CoC8O4F4·4H2O (No. 2) | r2SCAN+U+rVV10 | magnetic moment on the cobalt atom: 2.64 μ_B